Simulation summary

Task: estimate the transition-state theory on optB88-vdW//r2SCAN+rVV10 result for TaCl5 adsorbed on a full inhibitor layer of aniline (bound by aniline → C6H6N* + ½ H2; 5.4 per nm²) on clean (111) surface of copper (1.48 nm² of surface per supercell) (remark: not checked against measurements; with estimated vibrations).
Answer: log10 of the first-order rate constant for molecular desorption in s⁻¹ at 250 °C 13.0

Q: What does transition-state theory on r2SCAN+rVV10 give for dicarbonyl(methylcyclopentadienyl)(nitrosyl)molybdenum adsorbed on a full inhibitor layer of acetic acid (bound by AcOH → C2H3O2* + ½ H2; 7.4 per nm²) on bare W(110) (1.48 nm² cell) (remark: not checked against measurements; with estimated vibrations)?
A: The log10 of the first-order rate constant for molecular desorption in s⁻¹ at 150 °C is 12.9.

Task: estimate the transition-state theory on optB88-vdW//r2SCAN+rVV10 result for bis(tert-butylimido)bis(dimethylamido)molybdenum adsorbed on a full inhibitor layer of butylphosphonic acid (bound by BuPO3H2 → PC4H10O3* + ½ H2; 5.6 per nm²), less one molecule per cell, on clean (100)-oriented TiN surface (1.78 nm² of surface per supercell) (remark: not checked against measurements; with estimated vibrations).
Answer: log10 of the first-order rate constant for molecular desorption in s⁻¹ at 150 °C 8.4, log10 of the first-order rate constant for molecular desorption in s⁻¹ at 250 °C 10.6 and log10 of the first-order rate constant for molecular desorption in s⁻¹ at 350 °C 12.0

Q: What does transition-state theory on rev-vdW-DF2//r2SCAN+rVV10 give for HfCl4 adsorbed on a full inhibitor layer of butylphosphonic acid (bound by BuPO3H2 + OH* → PC4H10O3* + H2O; 4.7 per nm²) on non-crystalline Ta2O5 with 4.7 surface OH groups per square nanometer (1.27 nm² of surface per supercell) (remark: not checked against measurements; one patch of a glass that a learned potential made; the slab has a lower form; with estimated vibrations)?
A: The log10 of the first-order rate constant for molecular desorption in s⁻¹ at 150 °C is 12.6.